First-principles data

With BLYP+D3(BJ), we obtain for K4Li4SeSTe2 (I4mm) an E_form of -1.47 eV atom⁻¹.
With PBEsol, we obtain for caesium dichlorobromide (No. 166) a total (electronic + ionic) dielectric constant of 8.2.
Calculations on WNi3In2 intermetallic (No. 123) with PBEsol yield a DOS within ~0.2 eV of E_F of 0.688 states/eV per atom.
With r2SCAN, we obtain for Si3C (P3m1) (at 12 GPa) (remark: doubtful: the cell's symmetry or starting geometry may have kept it from a lower structure) a DOS within ~0.4 eV of E_F of 0.301 states/eV per atom.
With OFR2, we obtain for nickel digermanide (No. 225) an E_form of -0.16 eV atom⁻¹.
With SevenNet-l3i5+D3(BJ) (machine-learned potential), we obtain for the strontium tin nitride SrSn2N2 (No. 166) (remark: doubtful: it relaxed to a cell whose proportions differ from the given one's by over 8%) an E_form of -0.43 eV atom⁻¹.
Calculations on Li1 Na2 P1 Se4 (No. 82) with HSE06 yield a calculated lowest direct band-gap energy E_dir of 2.398 eV.
Calculations on Ba3Sc4O9 (R-3) with MACE-MPA-0 (machine-learned potential) yield a lowest q = 0 optical phonon frequency ν_opt (minus sign if imaginary) of 51.99 cm^-1.
Calculations on Ag1 K3 O2 Rb2 Te1 (No. 25) (+2% (100) biaxial strain) with PBEsol (remark: without LO-TO splitting) yield a highest Γ-point phonon frequency of 518 cm^-1.
With MACE-MPA-0 (machine-learned potential), we obtain for As1 Ga3 In1 P3 (No. 160) an E_form of -0.33 eV atom⁻¹.
With HSE06, we obtain for the zirconium niobium carbide ZrNb3C3 (No. 160) (P = 1.5 GPa) an average volume per atom of 12.7 Å³ per atom.
With HISS, we obtain for the magnesium bismuth oxide MgBi4O8 (No. 2) an average volume per atom of 15.0 Å³ per atom.